{"compound": "WV2O8", "space_group": "P1", "system": "P1 ordered phase, 75% dissimilar pairs", "method": "PBEsol+U", "remark": "doubtful: it includes the strain energy of another functional's geometry", "total energy with respect to the Cm configuration with 20% unlike-atom pairs [meV atom⁻¹]": 9.421}